First-principles data

At the r2SCAN level, TaAg (P4/nmm, tetragonal) (applied [110]–[001] shear of +3%) shows a near-Fermi-level density of states (DOS, window half-width ≈ 0.2 eV) of 0.780 states/eV per atom, a ⟨v<sub>F</sub>⟩ of 4.312 10⁵ m/s, an elastic strain energy of 3.885 meV/atom and a shear stress of 2.373 GPa.
At the r2SCAN+rVV10 level, PbSnTe<sub>3</sub> (R3m, rhombohedral) shows a near-Fermi-level density of states (DOS, window half-width ≈ 0.2 eV) of 0.401 states/eV per atom.
According to LDA, CuZr (Cm, monoclinic) has a near-Fermi-level density of states (DOS, window half-width ≈ 0.2 eV) of 1.055 states/eV per atom.
At the SCAN level, CaRu<sub>2</sub>HfO<sub>6</sub> (R32, rhombohedral) shows a near-Fermi-level density of states (DOS, window half-width ≈ 0.2 eV) of 0.843 states/eV per atom and a maximum site-projected spin moment of 0.000 μB.
At the r2SCAN level, CoNiGeSi (Pmc2<sub>1</sub>, orthorhombic) (under uniaxial strain of +1.5% in the [100] direction) shows a near-Fermi-level density of states (DOS, window half-width ≈ 0.2 eV) of 0.302 states/eV per atom.
According to LDA, NbCr<sub>2</sub>Si<sub>6</sub> (C222, orthorhombic) (+2% biaxial strain in (001), no Poisson relaxation) has a near-Fermi-level density of states (DOS, window half-width ≈ 0.2 eV) of 0.446 states/eV per atom.
At the rev-vdW-DF2 level, ScGe<sub>2</sub>BiSe<sub>5</sub> (P3m1, trigonal) (remark: doubtful: the average over energy may be far from the value at the Fermi level itself, and can even change the other way) shows a near-Fermi-level density of states (DOS, window half-width ≈ 0.2 eV) of 0.222 states/eV per atom.
According to PBEsol, WNbCSi (R3m, rhombohedral) has a near-Fermi-level density of states (DOS, window half-width ≈ 0.2 eV) of 0.766 states/eV per atom and a ⟨v<sub>F</sub>⟩ of 4.072 10⁵ m/s.
At the vdW-DF level, BaPdNiAs<sub>2</sub> (I-4m2, tetragonal) shows a near-Fermi-level density of states (DOS, window half-width ≈ 0.2 eV) of 0.764 states/eV per atom.
According to PW91, TaMnB<sub>2</sub> (Amm2, orthorhombic) (+1.5% biaxial strain in (010), no Poisson relaxation) has a near-Fermi-level density of states (DOS, window half-width ≈ 0.2 eV) of 0.555 states/eV per atom, a ⟨v<sub>F</sub>⟩ of 2.941 10⁵ m/s, a spin polarisation near the Fermi level of 34.91 % and a maximum site-projected spin moment of 1.786 μB.
According to PBE, Nb3V2N5 (Amm2) has a near-Fermi-level density of states (DOS, window half-width ≈ 0.2 eV) of 0.144 states/eV per atom.
According to PBEsol, SrCu<sub>2</sub>Sb<sub>2</sub> (P4/nmm, tetragonal) (+0.5% (001) biaxial strain) has a near-Fermi-level density of states (DOS, window half-width ≈ 0.2 eV) of 0.304 states/eV per atom, an elastic strain energy of 0.262 meV/atom and a ⟨σ<sub>∥</sub>⟩ (tension positive) of 0.475 GPa.
According to rev-vdW-DF2, TiTa<sub>2</sub>C<sub>3</sub> (P-3m1, trigonal) (lattice parameters set to HfTa<sub>2</sub>C<sub>3</sub> values) has a near-Fermi-level density of states (DOS, window half-width ≈ 0.2 eV) of 0.337 states/eV per atom.
According to r2SCAN+rVV10, IrCu2Al3 (Fmm2) has a near-Fermi-level density of states (DOS, window half-width ≈ 0.2 eV) of 0.305 states/eV per atom.
According to PBE, Ca<sub>2</sub>PbSn<sub>5</sub> (Pmmm, orthorhombic) (applied [100]–[001] shear of +3%) has a near-Fermi-level density of states (DOS, window half-width ≈ 0.2 eV) of 0.354 states/eV per atom.
According to PBE+D3(BJ), LaYTe<sub>6</sub> (Amm2, orthorhombic) (+2.4% biaxial strain in (001), no Poisson relaxation) (remark: doubtful) has a near-Fermi-level density of states (DOS, window half-width ≈ 0.2 eV) of 0.304 states/eV per atom and an elastic strain energy of 15.30 meV/atom.
At the MS2 level, NbZn<sub>2</sub> (Fd-3m, cubic) (remark: doubtful) shows a near-Fermi-level density of states (DOS, window half-width ≈ 0.2 eV) of 0.349 states/eV per atom.
According to PW91, a 2D sheet of PdTa<sub>2</sub>S<sub>5</sub>Se (uniaxial strain ε<sub>xx</sub> = +2%, x ∥ shortest lattice vector) has a near-Fermi-level density of states (DOS, window half-width ≈ 0.2 eV) of 0.161 states/eV per atom.
At the LDA level, TaVS<sub>5</sub> (I4mm, tetragonal) shows a near-Fermi-level density of states (DOS, window half-width ≈ 0.2 eV) of 0.589 states/eV per atom.
According to LDA+SOC, LiPb (P-6m2, hexagonal) has a near-Fermi-level density of states (DOS, window half-width ≈ 0.2 eV) of 0.354 states/eV per atom.
According to SCAN, Ta<sub>2</sub>WSi<sub>6</sub> (C222, orthorhombic) has a near-Fermi-level density of states (DOS, window half-width ≈ 0.2 eV) of 0.260 states/eV per atom.
At the r2SCAN level, MgAlCH (P4/mmm, tetragonal) (under uniaxial strain of -1.5% in the [110] direction) shows a near-Fermi-level density of states (DOS, window half-width ≈ 0.2 eV) of 0.067 states/eV per atom, an elastic strain energy of 1.108 meV/atom and a uniaxial stress (tension positive) of -2.371 GPa.
At the PBE level, ZnGeN2 (P-6m2) shows a near-Fermi-level density of states (DOS, window half-width ≈ 0.2 eV) of 0.383 states/eV per atom and a ⟨v<sub>F</sub>⟩ of 3.428 10⁵ m/s.
According to PBE, NaCuHg (P-6m2, hexagonal) (remark: doubtful) has a near-Fermi-level density of states (DOS, window half-width ≈ 0.2 eV) of 0.287 states/eV per atom and a ⟨v<sub>F</sub>⟩ of 9.751 10⁵ m/s.